DFT results

[HSE06 on r2SCAN geometries] InGaZnO4 (amorphous, quench rate = 270 K/ps), O atom (neighbours Zn at 1.87 Å (which has 4 O), Zn at 1.93 Å (4 O), In at 2.09 Å (6 O); 2.57 Å from the defect) at interstitial H (charge 0; as H on metal; nearest metals Zn at 1.7 Å, Zn at 1.9 Å, In at 2.7 Å, Ga at 2.9 Å and Ga at 3.1 Å) (remark: a learned potential made the glass; the structure isn't a minimum in HSE06; this form is never the stable one in HSE06): s-orbital spin population in the atom's PAW sphere = 0.003 electrons, p-electron spin moment of the atom within its PAW sphere = 0.106 electrons